| Formula | Functional | Remark | E$_a$ from the adsorbed reactant [eV] | Transition-state level on the energy profile, with the gas-phase reactant as zero [eV] |
|---|---|---|---|---|
| reaction cyclo[CH(CH(CH3)2)CH2CH2CH(CH3)CH2CH2]* → cyclo[C(CH(CH3)2)CH2CH2CH(CH3)CH2CH2]* + H* on Ru(10-15) | rev-vdW-DF2 | this method missed its lab check | 0.69 | -0.62 |